Computed values

When an interstitial O atom close to the interface of a-Al₂O₃ with bixbyite-type In₂O₃(001) (2.7 Å into the amorphous Al2O3 from interface 2, bonded to 1 Al + 1 In + 1 O at charge +2, bonded to 2 Al + 2 In at charge -2) is calculated with HSE (remark: one site in one model; a metastable level; not converged with the cell's size; its depth differs with its charge; this method missed its lab check), the EV-referenced ε(+2/+1) of bixbyite In₂O₃ is 1.58 eV, the transition level below conduction band of bixbyite In2O3 (+2/+1) is 1.02 eV, the +2/+1 trap level above the valence band edge of amorphous Al₂O₃ is 1.23 eV and the depth of the (+2/+1) defect level below the conduction band edge of amorphous Al₂O₃ is 4.21 eV.